Calculated properties

1. NbVGe2Sb2 (P4mm), Ti substituting for Nb, 1 in 4: hybrid DFT (HSE06) density of states within about 0.4 eV of the Fermi level 0.237 states/eV per atom
2. tetragonal MgSc14Hf (P4/mmm, #123), V_Sc^{×} defect (site 3 of 5), 32 atoms per supercell: DFT (PBEsol) density of states within about 0.4 eV of the Fermi level 1.681 states/eV per atom
3. tetragonal Ni8AgCu3Sn4 (P4/mmm, #123): DFT (PBEsol) density of states within about 0.4 eV of the Fermi level 0.558 states/eV per atom
4. tetragonal TiCo2Al3 (P4/mmm, #123), Ti_Co^{×} defect, 24 atoms per supercell: AM05 density of states within about 0.4 eV of the Fermi level 0.715 states/eV per atom
5. tetragonal Mg4AuCu (I422, #97), V_Au^{×} defect, 48 atoms per supercell: r²SCAN+SOC density of states within about 0.4 eV of the Fermi level 0.349 states/eV per atom
6. hexagonal MgCu5 (P6/mmm, #191): DFT (PBEsol) density of states within about 0.4 eV of the Fermi level 0.333 states/eV per atom
7. Fe3Pt4Ni2 (C2/m): DFT (r2SCAN) density of states within about 0.4 eV of the Fermi level 0.660 states/eV per atom, spin polarisation near the Fermi level -55.63 %, largest spin moment on one atom 3.332 μB
8. LaCuO3 (R-3c), Sb substituting for Cu, 1 in 8: mBEEF density of states within about 0.4 eV of the Fermi level 0.265 states/eV per atom
9. β′-Mg9Si5, Ni_Mg defect (11-fold site), substitution level 1/18: LAK density of states within about 0.4 eV of the Fermi level 0.231 states/eV per atom
10. triclinic Y3NiAl3 (P-1, #2), Co_Ni defect, substitution level 1/4: vdW-DF2 density of states within about 0.4 eV of the Fermi level 0.917 states/eV per atom
11. tetragonal La2Pt2Au (P4/mbm, #127), Au_La^{×} defect, 30 atoms per supercell: DFT (r2SCAN) density of states within about 0.4 eV of the Fermi level 0.454 states/eV per atom
12. NbW3Se6Te2 (Pm), neutral Li interstitial, 24-atom cell: hybrid DFT (HSE06) (remark: doubtful: the cells may differ in a second way, such as a distortion that only some of them made, so their differences needn't come from the stated change) density of states within about 0.4 eV of the Fermi level 0.158 states/eV per atom
13. monoclinic YRuAl11 (C2/m, #12), Lu_Y defect, substitution level 1/4: optB88-vdW density of states within about 0.4 eV of the Fermi level 0.411 states/eV per atom
14. orthorhombic Cu3AsS2Se2 (Fmm2, #42), Ge_As defect, substitution level 1/4: DFT (PBEsol) density of states within about 0.4 eV of the Fermi level 0.370 states/eV per atom
15. L12-ordered Fe3Pt, vanadium-for-platinum substitution, substitution level 1/8: BEEF-vdW (remark: doubtful) density of states within about 0.4 eV of the Fermi level 1.101 states/eV per atom, spin polarisation near the Fermi level -58.65 %, net spin moment of the cell 63.52 μB, largest spin moment on one atom 2.719 μB
16. trigonal Zr4Sn2CN (P-3m1, #164), V_Zr^{×} defect (next to 3 N), 32 atoms per supercell: BLYP density of states within about 0.4 eV of the Fermi level 0.425 states/eV per atom